Calculated properties

Task: estimate the r²SCAN on r²SCAN+rVV10 geometries result for an I atom (bonded to Ge of the surface) of reacted HI (split into I (on Ge) and H (on Ge)) on bare Ge(100) in the p(2×2) buckled-dimer reconstruction (surface concentration Γ = 0.78 nm⁻²) (remark: other products may be lower).
Answer: ground-state Bader charge of I -0.37 e, Bader charge of I with the core hole (hole charge included) 0.18 e and gain in QTAIM electron population of the adsorbate due to the core hole (exaggerates the charge transfer) 0.46

Task: estimate the HSE06 (partly with r²SCAN force constants) + T-matrix and Boltzmann transport result for Ni at an interstitial site in α-Al$_{2}$O$_{3}$ (isotropic average, with 1e20 neutral defects per cm³) (remark: the same calculation in r2SCAN missed its lab check).
Answer: lattice thermal conductivity κ$_{L}$ at room temperature for a boundary mean free path of 20 nm 10.4 W/(m K), lattice thermal conductivity κ$_{L}$ at room temperature for a boundary mean free path of 100 nm 15.4 W/(m K) and lattice thermal conductivity κ$_{L}$ at room temperature for a boundary mean free path of 1000 nm 20.6 W/(m K)

Q: What does DD-PBE0 on HSE06 geometries give for N on O's site next to Si on Hf's site in HfSiO4 (space group I41/amd) (charge -2, spin 1/2, about C1 symmetry, nucleus: O with 1 Si at 1.59 Å and 1 Hf at 2.07 Å, 2.81 Å from the atom with the most spin)?
A: The isotropic ¹⁷O HFCC is -51.7 MHz, the axial component of the ¹⁷O hyperfine tensor, (A∥ − A$_{iso}$)/2 is -3.92 MHz, the e²qQ/h for ¹⁷O is -2.77 MHz and the ∫(ρ↑ − ρ↓) dV over the atom's Voronoi cell is 0.047 electrons.

Q: What does binary-encounter-Bethe (BEB) theory on G0W0 levels//ωB97X-D3(BJ) give for gaseous Mg(NMe2) (name: (dimethylamido)magnesium) (remark: this method missed its lab check)?
A: The peak value of the total electron ionisation cross-section Q$_{ion}$ is 12.8 Å².

Q: What does PBEsol give for the band of the skeletal bend at Mo bonded to Cl and five O (mixed with the antisymmetric Zr-O stretch of O bonded to Mo and two Zr; one mode per cell) at the reacting site after the step O-H* + MoO2Cl2 → O-MoO2Cl* + HCl on hydroxylated monoclinic ZrO2(001), with 7.5 bridging OH per nm² (1.1 nm² cell) (remark: not checked against measurements; the product may have lower forms; less sure, as it couples to atoms that were held; rough, from few k-points)?
A: The IR band intensity per simulation cell (sum over both field directions parallel to the surface) is 800 km/mol.

Task: estimate the HSE06 band edges on the r²SCAN+rVV10 line-up result for a short-circuited capacitor of tetragonal P4mm PbZr$_{0.5}$Ti$_{0.5}$O$_{3}$(001) with VN(001) electrodes (17 cation planes thick, ending in (Zr,Ti)O2, ordered alloy, rock-salt VN strained to fit the film, abrupt single-domain model) (remark: this method missed its lab check; sensitive to spin; carriers spilled into the film in r2SCAN+rVV10, so barriers and fields reflect a pinned band edge, not the interface).
Answer: n-type Schottky barrier with polarisation pointing away from the interface 0.80 eV, electron SBH at the interface on the head side of the polarization vector -0.05 eV, Φ$_{p}$ (P pointing away from the interface) 2.74 eV and hole barrier height for polarization directed toward the interface 3.59 eV

Task: estimate the PBEsol on HSE06 geometries result for a vacancy on the O sublattice next to a Ta dopant on a Hf site in ordered Hf$_{0.5}$Zr$_{0.5}$O$_{2}$ (space group Pc, #7) (polar orthorhombic phase, Hf and Zr in alternate (001) planes, charge -2, spin 1/2, on the O site with 1 Hf and 2 Zr at a mean 2.11 Å, about C1 symmetry, nucleus: Hf with 7 O at 2.05 to 2.27 Å, 3.45 Å from the atom with the most spin).
Answer: ∫(ρ↑ − ρ↓) dV over the atom's Voronoi cell 0.002 electrons

Q: What does rev-vdW-DF2 give for H$_{2}$O(ads) → OH(ads) + H(ads) on Mo(110) at a PhEt precoverage of 1.7 nm⁻² (1.75 nm² cell, PhEt: ethylbenzene) (remark: not checked against measurements; the search may have missed a lower arrangement of the layer)?
A: The reaction energy at infinite separation of the adsorbed species is -1.38 eV.

Task: estimate the HSE06 on r²SCAN geometries result for a Ga atom (neighbours O at 1.82, 1.85 and 1.89 Å; H at 1.60 Å; nearest metal Zn at 3.01 Å; 1.6 Å from the defect) at an O vacancy holding one H (charge 0; as H on metal; the missing O was bonded to 3 Ga; nearest metals Ga at 1.7 Å, Ga at 1.9 Å, Ga at 2.3 Å, Zn at 3.4 Å and Zn at 3.7 Å) in a-GaZnO (Ga:Zn = 1:2) (remark: not checked against measurements; a learned potential made the glass; it may ionize in a larger cell; this method's Ga and In couplings were 30 to 70% too small in two measured radicals; the isotropic part lacks core polarization; this form is never the stable one in HSE06).
Answer: A$_{iso}$(⁶⁹Ga) 66.4 MHz, smallest-magnitude principal component of the ⁶⁹Ga HFC tensor 53.2 MHz, principal value of A(⁶⁹Ga) with the second-largest magnitude 56.1 MHz and principal ⁶⁹Ga hyperfine coupling constant of largest magnitude 89.8 MHz

Task: estimate the r²SCAN ΔSCF on r²SCAN+rVV10 geometries result for a Si atom (bonded to 2 F, and to O of the surface) of intact adsorbed SiF2 on SiO$_{2}$(0001) (α-quartz, 9.7 geminal silanols/nm²) (surface concentration Γ = 0.70 nm⁻²) (remark: its lab check passed, but had no case like this).
Answer: binding energy E$_{b}$ of the silicon 2p3/2 level with respect to the vacuum level of the surface without adsorbates (calibrated to one measured line) 108.02 eV, binding energy offset of the silicon 2p3/2 photoemission peak from the substrate's own peak -0.67 eV, initial-state contribution to the Si 2p3/2 core-level shift relative to the substrate peak -1.19 eV and Si 2p3/2 XPS shift due to final-state effects, measured from the substrate's own peak 0.52 eV

Q: What does harmonic transition-state theory on r²SCAN+rVV10//rev-vdW-DF2 give for the reaction AlH3(N(CH3)3)* → AlH3* + N(CH3)3* on Al-terminated γ-TiAl(110) precovered with 6.6 I per nm² (1.37 nm² cell) (remark: the same calculation in rev-vdW-DF2 missed its lab check on clean surfaces' barriers; the layer rearranges into a higher form than its reference, and a lower one may exist; it may split as it lands; the surface itself rearranges; may include a further rebuilding of the surface; no saddle, and the path may rise further; the slab's lower magnetic state isn't used; may be too fast, as any rise to the separated fragments isn't counted)?
A: The log10(k$_{f}$/s⁻¹) at 200 °C is 1.6, the log10(k$_{f}$/s⁻¹) at 300 °C is 3.8 and the log10(k$_{f}$/s⁻¹) at 400 °C is 5.4.

Q: What does r²SCAN on HSE06 geometries give for S on O's site next to Sn on Hf's site in monoclinic HfO2 (space group P21/c) (charge +1, spin 1/2, on the O site with 3 Hf at a mean 2.08 Å, about C1 symmetry, nucleus: S with 1 Sn at 2.33 Å, 2 O at 2.37 to 2.61 Å and 3 Hf at 2.48 to 2.88 Å, part of the defect and with the most spin) (remark: this charge is never the stable one; the isotropic part lacks core polarization)?
A: The isotropic component of the sulfur-33 hyperfine interaction is 47.9 MHz and the dipolar part T of the ³³S hyperfine tensor (A∥ = A$_{iso}$ + 2T) is 49.0 MHz.

Task: estimate the RPBE result for S_1 on Ta(100) (remark: not checked against measurements).
Answer: adsorption energy referenced to the isolated gas-phase atom (negative if bound) -6.602 eV

Task: estimate the harmonic transition-state theory on r²SCAN+rVV10//rev-vdW-DF2 result for Ru(acac)2(CO)$_{2}$* → Ru(CH$_{3}$C(O)CHC(CH$_{2}$)O)(acac)(CO)$_{2}$* + H* on Ru(0001) with 5.0 CH$_{3}$ nm⁻² preadsorbed (1.59 nm² cell, acac: acetylacetonate) (remark: the same calculation in rev-vdW-DF2 missed its lab check on clean surfaces' barriers; may be too fast, as any rise to the separated fragments isn't counted).
Answer: log10(k$_{f}$/s⁻¹) at 200 °C 13.0, log10(k$_{f}$/s⁻¹) at 300 °C 13.1 and log10(k$_{f}$/s⁻¹) at 400 °C 13.1

Q: What does HSE06 give for a near-interface V_O–F complex for SiO$_{2}$ on Si$_{0.75}$Ge$_{0.25}$(001) pseudomorphically strained to Si (distance from interface 1 into the amorphous SiO$_{2}$: 5.6 Å) (remark: one site in one model; this method missed its lab check)?
A: The A$_{iso}$(29Si) of the atom with the highest spin population, q = 0 is -1352.2 MHz.

Task: estimate the HSE06 result for an O vacancy near the interface of orthorhombic Hf0.5Zr0.5O2(100) on amorphous Al2O3 (0.7 Å into the amorphous Al2O3 from interface 1, at a site bonded to 2 Al + 1 Hf) (remark: one site in one model).
Answer: M$_{tot}$ (spin) for charge state +2 0.00 Bohr magnetons and shortest distance between neighbouring atoms across the vacancy, Al-Hf, charge state +2 3.26 angstrom

Task: estimate the rev-vdW-DF2 result for the reaction C2H2* → CHC* + H* on Si-terminated HfSi(210) (axes b < c < a) (remark: the barrier may be too low, as DFT didn't follow the whole path).
Answer: breaking C-H bond distance at the TS 2.06 angstrom, imaginary frequency of the transition state (magnitude, rigid slab) 453 cm-1, q$_{ads}$(TS), net Bader charge -1.77 e and ZPE(TS) − ZPE(reactant state) -0.20 eV

Q: What does LAK on r²SCAN geometries give for a Zn atom (bonded to 4 O; 3.96 Å from the defect) at an O vacancy (charge 0; the missing O was bonded to 1 Ga and 3 Zn; nearest metals Ga at 1.4 Å, Zn at 1.7 Å, Zn at 1.7 Å, Zn at 2.3 Å and Zn at 3.3 Å) in amorphous multicomponent oxide with In, Ga and Zn cations in a mole ratio of 1:1:2 (remark: such values missed their lab check; a learned potential made the glass)?
A: The ⁶⁷Zn NMR quadrupolar coupling parameter C_Q is -21.4 MHz.

Q: What does HSE06-D3(BJ)//r²SCAN+rVV10 give for the reaction Ni(C2H5)* + Cl* → NiCl(C2H5)(g) at the added Ni atom (originally bonded to 4 Cl) on NiCl2(10-14) with one added NiCl2 unit (1.44 nm² cell) (remark: not checked against measurements; another spin state is close in energy)?
A: The desorption energy (E$_{des}$) of the etch product is 1.63 eV.

Q: What does r2SCAN give for an In atom (bonded to 6 O at 2.11 to 2.28 Å) (the lower in coupling of 2 such) in amorphous multicomponent oxide with In, Ga and Zn cations in a mole ratio of 3:2:1 (no defects, quench #5) (remark: such values missed their lab check, which had only other elements; a learned potential made the glass)?
A: The quadrupole coupling constant C_Q of ¹¹⁵In is 83 MHz and the quadrupolar asymmetry parameter η$_{Q}$ is 0.71.

Task: estimate the PBEsol on HSE06 geometries result for an O vacancy (charge 0; 5.9 Å into the orthorhombic Hf0.5Zr0.5O2 from the interface; nearest its centre are Zr at 2.0 Å, Zr at 2.1 Å and Hf at 2.1 Å) in a stack of (100)-oriented orthorhombic Hf$_{0.5}$Zr$_{0.5}$O$_{2}$ on amorphous SiO$_{2}$ (remark: atoms' shifts narrowly missed their lab check; one small model of the interface; the alloy is an ordered stand-in).
Answer: defect-induced initial-state Hf 4f core-level shift for one atom 3.4 Å from the defect center -0.07 eV and defect-induced initial-state O 1s core-level shift for one atom 3.5 Å from the defect center 0.02 eV

Task: estimate the RPBE//rev-vdW-DF2 result for an adlayer of CH3C on Al/Cu-terminated θ-CuAl2(101) (1.41 nm² cell) (remark: not checked against measurements).
Answer: ΔE$_{f}$ per adsorbate at 0.7 nm^-2 vs. CH$_{4}$(g) and H$_{2}$(g), mean 3.17 eV

Task: estimate the DD-PBE0 on HSE06 geometries result for a Mn dopant on a Ga site next to a Ge dopant on a Ga site in GaN (charge +1, spin 2, about C1 symmetry, nucleus: Ga with 4 N at 1.93 to 1.98 Å, 3.18 Å from the atom with the most spin) (remark: the isotropic part lacks core polarization).
Answer: isotropic hyperfine parameter a(⁶⁹Ga) 17.7 MHz and ⁶⁹Ga anisotropic hyperfine parameter b (A∥ = a + 2b) 0.98 MHz

Q: What does LC-ωPBE-D3(BJ)/SMD//B3LYP-D4 with no outer waters give for the aqueous conversion of [Bi(C6H4O2)(OH)(H2O)2] (roughly square pyramidal, singlet, ligand bound by 2 phenolic O) to [Bi(C6H4O2)(OH)] (trigonal pyramidal, singlet, ligand bound by 2 phenolic O) (balanced by liquid water; ligand, in any protonation state: catecholate) (remark: not checked against measurements)?
A: The standard Gibbs energy change (ΔG°, 25 °C) is -10.7 kJ mol⁻¹.